First-principles data

Crystal	Case	Functional	d_min(Bi–O), q = +1 [Å]	Displacement of Bi from the lattice site in charge state +1 [Å]	d_min(Bi–O), q = 0 [Å]	Displacement of Bi from the lattice site in charge state 0 [Å]	d_min(Bi–O), q = -1 [Å]	Displacement of Bi from the lattice site in charge state -1 [Å]
zircon-type ZrSiO4	silicon-site bismuth	r²SCAN	1.94	0.30	2.04	0.55	2.11	0.65